Simulation summary

We ran TM on an isolated sheet of CuSO4 (copper sulfate) and found that its electron affinity χ is 6.47 eV.
When the (010) surface of In2Ga3PAs4 (Imm2) (10.2 Å film) is calculated with DFT-r2SCAN, the electron affinity χ is 4.32 eV.
We ran DFT-HSE06 on a (100) slab of HfO8TiV2 (Cmmm) (t_film = 9.7 Å) (remark: doubtful) and found that its electron affinity χ is 5.96 eV.
We ran DFT-PBEsol on a (001) slab of CsNaS2Zn (C2/c) (t_film = 8.2 Å) and found that its electron affinity χ is 2.29 eV.